DFT results

HSE06 on r²SCAN geometries predicts that an H atom (neighbours Zn at 1.67 Å (which has 3 O), Zn at 1.74 Å (4 O); nearest O at 2.51 and 2.56 Å) at an O vacancy with one H 2.2 Å away (charge -1; as H on metal; the missing O was bonded to 1 In and 3 Zn; the metals nearest to the vacant site are Zn at 1.6 Å, In at 1.9 Å, Zn at 2.1 Å, Zn at 2.2 Å and Zn at 3.2 Å) in amorphous In-Zn oxide (In:Zn = 1:3) (remark: such values missed their lab check, which had only other elements; a learned potential made the glass; the structure isn't a minimum in HSE06; it may ionize in a larger cell; metals trap two of the electrons, and in HSE06 such forms are almost never as stable as charge +1) has a C_Q (e²qQ/h) of ²H of 0.050 MHz and a η_Q of 0.54.

HSE06 on r²SCAN geometries gives an H atom (neighbours Ga at 1.53 Å (which has 4 O); nearest O at 2.72 and 2.86 Å) at an O vacancy holding two H (charge 0; as two H on metals; the missing O was bonded to 2 In and 1 Ga; nearest metals Ga at 1.9 Å, Ga at 2.7 Å, In at 2.9 Å, Ga at 3.2 Å and In at 3.3 Å) in amorphous oxide of In and Ga in the atomic ratio 1:2 (remark: such values missed their lab check, which had only other elements; a learned potential made the glass) a C_Q (e²qQ/h) of ²H of 0.080 MHz and a η_Q of 0.02.

r2SCAN predicts that an H atom (neighbours Zn at 1.68 Å (which has 4 O), Ga at 1.73 Å (5 O); nearest O at 2.53 and 2.54 Å) at interstitial H (charge -1; as H on metal; nearest metals Zn at 1.7 Å, Ga at 1.7 Å, Zn at 2.8 Å, Ga at 3.1 Å and Ga at 3.1 Å) in amorphous oxide of Ga and Zn in the atomic ratio 5:1 (remark: such values missed their lab check, which had only other elements; a learned potential made the glass; usually not the lowest form at this charge; the sign means little, as η is near 1) has a C_Q (e²qQ/h) of ²H of 0.046 MHz and a η_Q of 0.91.

LAK on r²SCAN geometries predicts that an H atom (neighbours Ga at 1.63 Å (which has 3 O), Zn at 1.83 Å (4 O); nearest O at 2.59 and 2.61 Å) at an O vacancy holding one H (charge -1; as H on metal; the missing O was bonded to 1 In, 1 Ga and 1 Zn; nearest metals Zn at 1.9 Å, Ga at 1.9 Å, In at 2.2 Å, Ga at 3.2 Å and In at 3.7 Å) in amorphous multicomponent oxide with In, Ga and Zn cations in a mole ratio of 3:2:1 (remark: such values missed their lab check, which had only other elements; a learned potential made the glass; metals trap two of the electrons, and in HSE06 such forms are almost never as stable as charge +1) has a C_Q (e²qQ/h) of ²H of 0.077 MHz and a η_Q of 0.10.